Calculated properties

Q: What does DFT-r2SCAN give for YWN3 (space group Pna21)?
A: The volume is 12.0 Å³/atom.

Task: estimate the r2SCAN+rVV10 result for NaPa3O8 (space group R-3m).
Answer: density 8.68 g/cm³ and cohesive energy 7.36 eV/atom

Q: What does DFT-HSE06 give for GeSi3O7 (space group P32)?
A: The volume is 13.4 Å³/atom.

Q: What does r2SCAN+rVV10 give for the (31-42) surface of Pb3Ir2Te3 (space group R-3)?
A: The surface energy is 0.98 J/m2.

Task: estimate the r2SCAN+rVV10 result for SrPbS2 (space group P4/mmm).
Answer: density 5.58 g/cm³, energy above competing phases -6 meV/atom and cohesive energy 4.39 eV/atom

Q: What does DFT-r2SCAN give for the (001) surface of Hf3Pd2Te (space group I4/mmm)?
A: The adsorption energy of whole H2S in r2SCAN is -0.09 eV.

Q: What does DFT-r2SCAN give for Hf4Zr2N5 (space group C2/m)?
A: The volume is 12.8 Å³/atom.

Q: What does r2SCAN+rVV10 give for Rh2IrS4 (space group C2/m)?
A: The bulk modulus is 174 GPa.

Q: What does DFT-r2SCAN give for GeSi38BC39As (space group P1)?
A: The volume is 10.4 Å³/atom.

Q: What does DFT-r2SCAN give for the Y3Pd4 (10-10) surface (space group R-3)?
A: The work function is 3.25 eV.

Q: What does DFT-r2SCAN give for PaNi2Ga (space group Fm-3m)?
A: The formation energy is -0.36 eV/atom.

Q: What does r2SCAN+rVV10 give for Ga3Se2S (space group Cmcm)?
A: The shear modulus is 20 GPa and the Young's modulus is 51 GPa.

Task: estimate the DFT-r2SCAN result for the ThHfO4 (110) surface (space group C2/c).
Answer: surface energy 1.33 J/m2

Task: estimate the r2SCAN, from the Fermi surface result for Nb2IrAl3 (space group P63/mmc).
Answer: mean plasma frequency 2.95 eV

Q: What does DFT-r2SCAN give for Co13Zn2GeN3 (space group C2/m) (remark: the magnetic order is undecided)?
A: The magnetic moment is 0.84 μB/atom.

Task: estimate the DFT-r2SCAN result for Mg6TiO8 (space group Fm-3m).
Answer: formation energy -3.03 eV/atom